Simulation summary

| formula | case | functional | remark | result |
|---|---|---|---|---|
| surface reaction Al(CH$_{3}$)$_{3}$(ads) + MoOF$_{4}$(ads) → Al(CH$_{3}$)$_{3}$F(ads) + MoOF$_{3}$(ads) on Mo(110) | - | harmonic transition-state theory on optB88-vdW//rev-vdW-DF2 | the same calculation in rev-vdW-DF2 missed its lab check on barriers; the barrier may be too low, as DFT didn't follow the whole path | log10 of the forward rate coefficient in s⁻¹ per surface site at 200 °C, for unit coverages of the reactants 10.4; log10 of the forward rate coefficient in s⁻¹ per surface site at 300 °C, for unit coverages of the reactants 10.9; log10 of the forward rate coefficient in s⁻¹ per surface site at 400 °C, for unit coverages of the reactants 11.3; log10 of the reverse rate coefficient in s⁻¹ per surface site at 300 °C, for unit coverages of the reacting species 5.7 |
| reaction Ru(dmpd)* → Ru(CH3C(CH)CHC(CH2)CH3)* + H* on Ru(10-15) | dmpd: 2,4-dimethylpentadienyl | harmonic transition-state theory on optB88-vdW//rev-vdW-DF2 | the same calculation in rev-vdW-DF2 missed its lab check on barriers | base-10 logarithm of the forward reaction rate constant in s⁻¹ at 200 °C 4.0; base-10 logarithm of the forward reaction rate constant in s⁻¹ at 300 °C 5.6; base-10 logarithm of the forward reaction rate constant in s⁻¹ at 400 °C 6.7; log10 of the reverse rate coefficient in s⁻¹ per surface site at 300 °C, for unit coverages of the reacting species 1.5 |